Computed values

CaPdAu4 (F-43m) was studied in r2SCAN meta-GGA, where its bandgap calculated with spin–orbit coupling (SOC) equals 0.00 eV.
Within r2SCAN+rVV10 shifted to the HSE06 gap, Rb₂TcI₄Br₂ (I4/mmm, tetragonal) is found to have a RI (long-wavelength limit) of 2.24, a high-frequency dielectric constant ε_∞ of 5.02, a n at 589 nm of 2.70, an optical anisotropy Δn in the long-wavelength limit of 0.154, a birefringence at a wavelength of 589 nm of 0.419 and a direct absorption onset at α = 1 μm⁻¹ of 2.20 eV.